Computed values

| compound | case | method | remark | result |
|---|---|---|---|---|
| fcc Ir(111) with a thin Si3N4 capping layer generated by melt-quench | 48 atoms/nm² layer, averaged over 2 samples, 102 Å² surface cell | r²SCAN | a learned potential made the layer | mean Ir-N bond length between added atoms and substrate 2.11 Å; mean Ir-Si bond length between added atoms and substrate 2.60 Å |
| fcc-Ir(110) + 1 N adatom/cell | periodic surface cell of 125 Å² | r²SCAN | - | mean Ir-N bond length between added atoms and substrate 1.83 Å |